Computed values

DFT-r2SCAN run on KHgS₃C₃N₃ (P2₁/m, no. 11) finished: modulus of elasticity in shear = 5.2 GPa, Young modulus = 13.8 GPa, Poisson's ratio (μ) = 0.32, calculated density = 2.98 g/cm³, bulk modulus = 12.4 GPa, universal anisotropic index = 1.7 [observed: KHgS3C3N3 (monoclinic): density 3 g/cm³]